Computed values

compound	symmetry	theory	result
rhombohedral ordered Ga0.5Al0.5P	R3m, rhombohedral	PET-OMAD-S (machine-learned potential)	shear modulus (Hill average) 43.64 GPa; Young's modulus (Hill average) 110.9 GPa; elastic constant C11 147.7 GPa; elastic constant C12 51.48 GPa; elastic constant C13 42.41 GPa; elastic constant C33 156.8 GPa
K2Y2S3O	Pm	MACE-MPA-0 (machine-learned potential)	shear modulus (Hill average) 25.92 GPa; Young's modulus (Hill average) 64.37 GPa; highest zone-centre vibration of the computed cell 374.2 cm⁻¹; energy of mixing from KYS2 and KYO2 in the R-3m structure 52.75 meV/atom; Poisson's ratio (Hill average) 0.242; longitudinal speed of sound in a polycrystal 4.921 km/s